First-principles data

formula	symmetry	theory	result
Cd3S2Se	P3m1	B3LYP	calculated Eg (direct) 1.808 eV
CoRuNi2	C2/m	PET-OMat-S (machine-learned potential)	B0 200 GPa